Ti2Ni3CuAl2 (P3m1, no. 156); r²SCAN; volume 13.3 Å³/atom